DFT results

At the rev-vdW-DF2 level, SiCl₄ on Si-terminated Mo₃Si(110) with 8.9 C atoms per nm² preadsorbed (lateral cell area: 1.35 nm²) (remark: the surface itself rearranges; may include a further rebuilding of the surface) shows a d_max(Cl-Si) within the adsorbate of 2.04 Å.